Calculated properties

LAK gives monoclinic MgSiO3 in C2/m (remark: doubtful: it includes the strain energy of another functional's geometry) an enthalpy of formation of -3.07 eV atom⁻¹. In experiments on MgSiO3 (enstatite, Pbca), the formation enthalpy is -1545.6 kJ/mol (298.15 K). PW91 predicts that rhombohedral ordered InP0.5Sb0.5 in R3m has an enthalpy of formation of -0.14 eV atom⁻¹. PET-OMat-S+D3(BJ) (machine-learned potential) predicts that wurtzite CdTe in P63mc has an enthalpy of formation of -0.35 eV atom⁻¹. Measurements on CdTe (F-43m) find a formation enthalpy of -92.5 kJ/mol (single crystal, 298 K). DFT-PBE gives a nanosheet of monoclinic ordered SnSe1.25S0.75 in Cm (1-layer slab) (remark: doubtful: it includes the strain energy of another functional's geometry) an enthalpy of formation of -0.35 eV atom⁻¹. DFT-r2SCAN gives Li2GaPTe in P4/mmm (remark: doubtful: it includes the strain energy of another functional's geometry) an enthalpy of formation of -0.54 eV atom⁻¹. PET-OMAD-S (machine-learned potential) predicts that a nanosheet of monoclinic SnHfS3Se in Cm (1-layer slab) (remark: doubtful: it includes the strain energy of another functional's geometry) has an enthalpy of formation of -0.93 eV atom⁻¹. DFT-PBEsol gives triclinic BiSbP2O10 in P-1 an enthalpy of formation of -1.51 eV atom⁻¹. MACE-MPA-0 (machine-learned potential) predicts that NbSnSe4 in P2/m (remark: doubtful: it includes the strain energy of another functional's geometry) has an enthalpy of formation of -0.52 eV atom⁻¹. DFT-PBE predicts that orthorhombic Ni3Co3P4 in Pmm2 has an enthalpy of formation of -0.51 eV atom⁻¹. DFT-PBEsol predicts that monoclinic Ni4Co2PtIrSi8 in Cm has an enthalpy of formation of -0.64 eV atom⁻¹. DFT-PBEsol predicts that orthorhombic Sn3Ge3Se3TeS2 in Amm2 has an enthalpy of formation of -0.28 eV atom⁻¹. DFT-r2SCAN gives wurtzite ZnTe in P63mc (remark: doubtful: it includes the strain energy of another functional's geometry) an enthalpy of formation of -0.56 eV atom⁻¹. Measurements on ZnTe (F-43m) find a formation enthalpy of -28.1 kcal/mol (298 K).